Simulation summary

DFT-PBEsol run on Ti (space group P63/mmc), Sn on Ti's site at the prismatic ⟨a⟩ edge dislocation, Burgers vector 1/3⟨11-20⟩, line along [0001], glide plane (1-100), one defect per 9.2 Å of line finished: dNN(Sn) in the bulk = 2.88 Å, net charge on the tin atom from Löwdin population analysis, in the bulk = -0.71 e
DFT-PBEsol run on tantalum (space group Im-3m), Sn on Ta's site at the 1/2⟨111⟩ 71° mixed dislocation, Burgers vector 1/2⟨111⟩, line along ⟨111⟩, glide plane (110), one defect per 8.5 Å of line finished: dNN(Sn) in the bulk = 2.88 Å, net charge on the tin atom from Löwdin population analysis, in the bulk = -0.32 e